At the r2SCAN level, the (100) facet of LiBC (I4_1md) shows a work function of 3.3 eV.